First-principles data

ordered Mg₀.₅Zn₀.₅Te (R3m); vdW-DF3-opt1 (remark: doubtful: it includes the strain energy of another functional's geometry); enthalpy of formation: -0.62 eV atom⁻¹
PtAu₂ (Cmcm); PET-OMAD-S (machine-learned potential); enthalpy of formation: 0.07 eV atom⁻¹
MgTlO6Br (P312); MACE-MPA-0 (machine-learned potential); enthalpy of formation: -0.68 eV atom⁻¹
ordered Cd₀.₅Hg₀.₅Te₀.₅Se₀.₅ (Cm); r2SCAN; enthalpy of formation: -0.44 eV atom⁻¹
ordered Cd₀.₅Zn₀.₅Se₀.₇₅Te₀.₂₅ (R3m); r2SCAN; enthalpy of formation: -0.71 eV atom⁻¹
MgAl2TiO6 (R3); RPA@r2SCAN; enthalpy of formation: -3.25 eV atom⁻¹
TaZrWMo (F-43m); LDA; enthalpy of formation: 0.00 eV atom⁻¹
ordered CdSn₀.₅Ge₀.₅As₂ (I-42m); HSE06; enthalpy of formation: -0.14 eV atom⁻¹
LaAlGa₂ (P-3m1); PET-MAD-S 1.6 (machine-learned potential); enthalpy of formation: -0.57 eV atom⁻¹
2H-AuAlO2 (P63/mmc); r2SCAN; enthalpy of formation: -2.13 eV atom⁻¹
Be₂CuInS₄ (I-42m); r2SCAN; enthalpy of formation: -0.90 eV atom⁻¹
HfAgZn4 (P4/mmm); PET-MAD-S 1.6 (machine-learned potential); enthalpy of formation: -0.12 eV atom⁻¹
BaLaSi2Ge2 (P-3m1); SCAN+rVV10 (remark: doubtful: it includes the strain energy of another functional's geometry); enthalpy of formation: -0.57 eV atom⁻¹
ordered Na₀.₂₅Li₁.₇₅O (Imm2); r2SCAN; enthalpy of formation: -1.80 eV atom⁻¹
LaBiO2Br2 (P4mm); HSE06; enthalpy of formation: -2.18 eV atom⁻¹
PbSn4Se5 (C2/m); PET-MAD-S 1.6 (machine-learned potential); enthalpy of formation: -0.47 eV atom⁻¹
KLaTi₂O₆ (C2/m); LDA; enthalpy of formation: -3.27 eV atom⁻¹
NaCuS (P63/mmc); vdW-DF2; enthalpy of formation: -0.84 eV atom⁻¹
Ba2SrPbTe4 (P2/m); PBEsol; enthalpy of formation: -1.41 eV atom⁻¹
FrMgI₃ (P6₃/mmc); HSE06; enthalpy of formation: -1.48 eV atom⁻¹
SrNiCuSi (P-6m2); rev-vdW-DF2 (remark: doubtful: it includes the strain energy of another functional's geometry); enthalpy of formation: -0.39 eV atom⁻¹
Y₂AgSi (Amm2); MACE-MPA-0 (machine-learned potential); enthalpy of formation: -0.54 eV atom⁻¹
LaCuS₂ (Pmma); vdW-DF2; enthalpy of formation: -1.64 eV atom⁻¹
La2InGe (Fm-3m); PBEsol; enthalpy of formation: -0.56 eV atom⁻¹
Lu₃AgO₆ (P-1); r2SCAN+rVV10; enthalpy of formation: -3.00 eV atom⁻¹
CsSrI3 (Cmcm); SG4 (remark: doubtful: it includes the strain energy of another functional's geometry); enthalpy of formation: -1.73 eV atom⁻¹
La₂InN (P6₃/mmc); PET-OMat-S (machine-learned potential); enthalpy of formation: -0.86 eV atom⁻¹
TlGeGaF₆ (P3); PET-MAD-S 1.6 (machine-learned potential); enthalpy of formation: -2.44 eV atom⁻¹
CaPtCu₄ (P-6m2); SCAN; enthalpy of formation: -0.36 eV atom⁻¹
In₃Sc₂Au₂Zn (P-4m2); HSE06; enthalpy of formation: -0.43 eV atom⁻¹
BaMgAg₂Al₂ (P-3m1); r2SCAN+SOC; enthalpy of formation: -0.24 eV atom⁻¹
CsNO3 (R3m); PBEsol; enthalpy of formation: -1.14 eV atom⁻¹ [observed: CsNO3 (P31): formation enthalpy = -506 kJ/mol (298 K)]